DFT results

- TaNbC2 [C2/m], (010) surface, 4.7 Å film: r2SCAN meta-GGA average nearest-neighbor distance 2.168 Å, slab thickness between the outermost nuclei 3.221 Å, separation of the closest pair of atoms 2.094 Å
- HfN2Ti(001) surface [Pmmn, No. 59], 18.7 Å film: DFT (PBE) average nearest-neighbor distance 2.157 Å, slab thickness between the outermost nuclei 16.91 Å, separation of the closest pair of atoms 2.073 Å
- RhSn(001) surface [P2_13, No. 198], 5.1 Å film: DFT (PBEsol) average nearest-neighbor distance 2.629 Å, slab thickness between the outermost nuclei 3.439 Å, separation of the closest pair of atoms 2.591 Å
- Th2S3-type titanium sesquioxide(001) surface, 16.4 Å film: DFT (PBE) average nearest-neighbor distance 2.013 Å, slab thickness between the outermost nuclei 15.51 Å, separation of the closest pair of atoms 1.858 Å
- HfSi2C3 [Cmc21], (110) surface, 9.9 Å film: r2SCAN meta-GGA average nearest-neighbor distance 1.891 Å, slab thickness between the outermost nuclei 8.413 Å, separation of the closest pair of atoms 1.775 Å
- BrCl5Cr2, ultrathin sheet: DFT (PBEsol) average nearest-neighbor distance 2.343 Å, height difference Δz between the highest and lowest atoms 2.794 Å, unit-cell parameter a 5.952 Å, unit cell dimension b 10.45 Å, average distance d_avg from Br to the 2 nearest atoms 2.469 Å, average distance d_avg from Cl to the 2 nearest atoms 2.326 Å
- rutile-type vanadium(II) fluoride(001) surface, 8.2 Å film: DFT (PBE) average nearest-neighbor distance 2.046 Å, slab thickness between the outermost nuclei 6.417 Å, separation of the closest pair of atoms 2.021 Å
- MnP [Pnma], (100) surface, 7.8 Å film: DFT-LDA (remark: doubtful) average nearest-neighbor distance 2.222 Å, slab thickness between the outermost nuclei 6.976 Å, separation of the closest pair of atoms 2.199 Å
- Cd2SSe(11-20) surface [P3m1, No. 156], 6.4 Å film: DFT (PBE) average nearest-neighbor distance 2.546 Å, slab thickness between the outermost nuclei 4.734 Å, separation of the closest pair of atoms 2.481 Å
- CuInSe2 [P3m1], (11-20) surface, 8.1 Å film: DFT (PBEsol) average nearest-neighbor distance 2.436 Å, slab thickness between the outermost nuclei 6.821 Å, separation of the closest pair of atoms 2.342 Å
- LuF3 (lutetium trifluoride) [P-3m1, No. 164], (10-10) surface plane, 10.1 Å film: DFT (PBEsol) average nearest-neighbor distance 2.192 Å, slab thickness between the outermost nuclei 8.910 Å, separation of the closest pair of atoms 2.134 Å
- RbBr (rubidium bromide), (001)-oriented slab, about 10 Å thick, with K for the outermost Rb: DFT (PBEsol) average nearest-neighbor distance 3.316 Å, height difference Δz between the highest and lowest atoms 6.742 Å, substituent–host nearest-neighbor distance in the film 3.261 Å